First-principles data

ordered Ba₀.₅Sr₀.₂₅Ca₀.₂₅Te [#10] was studied in optPBE-vdW (remark: doubtful: it includes the strain energy of another functional's geometry), where its ΔH_f equals -1.8 eV atom⁻¹.

In_Al in Ca₂Al₂Se₅ [#164] (1 of 8 replaced) was studied in HSE06+D3(BJ) (remark: doubtful: it includes the strain energy of another functional's geometry), where its energy of substitution equals 0.7 eV.

Within GGA-PBEsol, HfRhAs (101̄0) [#189] (5.7 Å thick) is found to have a density of states N(E) averaged over approximately E_F ± 0.2 eV of 0.763 states/eV per atom.

The (001) surface of Sn4S5 [I4/m] (11.1 Å film) was studied in LDA (remark: doubtful: it includes the strain energy of another functional's geometry), where its surface energy equals 0.3 J m-2.

Within rev-vdW-DF2, a (100)-oriented slab of TiNiSi₂ (~11 Å thick, indexed on the ordered crystal's axes) is found to have an electron work function of 4.6 eV.

Rb₂ReI₆ [#225] was studied in SevenNet-l3i5+D3(BJ) (machine-learned potential) (remark: not the ground state), where its bulk modulus equals 14 GPa.

A neutral Ir vacancy (site 2 of 3) in Sr2Ir5Ge4 [Fmmm] (33-atom cell, from the pure elements) was studied in GGA-PBEsol, where its formation energy equals 1.0 eV.

HfScNi2Al10 [I4/mmm] was studied in PBEsol+DMFT, where its computed electronic band gap equals 0.0 eV.

V_Pt× in Y₇Pt₂Se₂ [#44] (33-atom supercell, elemental reference states) was studied in PET-OMat-S (machine-learned potential), where its formation energy equals 3.4 eV.

Sc₂RuZn₂ (110) [#139] (4.5 Å thick) was studied in GGA-PBEsol (remark: doubtful), where its density of states N(E) averaged over approximately E_F ± 0.2 eV equals 0.713 states/eV per atom.

CuZn₃Ga (010) [#63] (5.7 Å thick) was studied in r²SCAN, where its electron work function equals 4.1 eV.

Within HSE, Ge_Al in TaW₆Al [#123] (1 of 4 replaced) is found to have a density of states N(E) averaged over approximately E_F ± 0.4 eV of 0.536 states/eV per atom.

Within r²SCAN-L, Ta_Ti in Ti₂Ru [#139] (1 of 18 replaced) (remark: doubtful: it includes the strain energy of another functional's geometry) is found to have an energy of substitution of 0.1 eV.

Within r²SCAN, Oᵢ× in Y₇Rh₃ [#186] (40 atoms/cell) is found to have a largest host-atom relaxation distance of 0.139 Å.

Hf substituting for Ta (10-fold site) in Ta3S2 [I4/mmm] (1 in 15) was studied in LDA, where its density of states N(E) averaged over approximately E_F ± 0.4 eV equals 0.530 states/eV per atom.

Within GGA-PBEsol, Ti₄W (001) [#11] (20.7 Å thick) is found to have a surface energy of 2.1 J m-2.

Nᵢ× in NbSi₂ [#151] (27-atom supercell, Si-rich conditions) was studied in WC (remark: doubtful: it includes the strain energy of another functional's geometry), where its formation energy equals 1.1 eV.

Within rMS-RPBEl, a 2D form of ordered GeSe₀.₁₂₅S₀.₃₇₅Te₀.₅ (remark: doubtful) is found to have a CBM depth below vacuum of 3.3 eV.

CdPbAsP (010) [#9] (8.6 Å thick) was studied in r²SCAN, where its surface energy equals 0.5 J m-2.

Ag substituting for Pt (site 3 of 3) in Y2Pt3Pd3 [Pmmm] (1 in 12) was studied in HSE12s, where its density of states N(E) averaged over approximately E_F ± 0.4 eV equals 0.329 states/eV per atom.

V_Pt× in MgPt₂Pd₈ [#2] (33-atom supercell, elemental reference states) was studied in GGA-PBEsol, where its formation energy equals 1.6 eV.

AuAgSb (110) [#216] (13.6 Å thick) was studied in optB88-vdW, where its computed electronic band gap equals 0.0 eV.

ScZr₅Rh₆ [#65] was studied in HSE, where its computed electronic band gap equals 0.0 eV.

Within HSE, BaTa₆O₁₆ [#38] is found to have a computed widest band gap in the vicinity of the Fermi level of 3.761 eV and a computed electronic gap between occupied and empty levels of 3.761 eV.